SevenNet-l3i5 (machine-learned potential) gives rhombohedral ordered InP₀.₆As₀.₄ [R3m] a lowest Γ-point phonon frequency excluding acoustic modes (imaginary reported as negative) of 35.94 cm⁻¹.
PET-MAD-S 1.6 (machine-learned potential) gives rock-salt hafnium monocarbide (uniaxially strained by -1% along [001]) a lowest Γ-point phonon frequency excluding acoustic modes (imaginary reported as negative) of 405.2 cm⁻¹.